First-principles data

compound  space group  case  theory  lowest zone-center optical phonon frequency (negative if imaginary) [cm^-1]
wurtzite gallium monoarsenide  P6₃mc  +3% equibiaxial strain in (11-20), other strain components zero  HSE06  65.11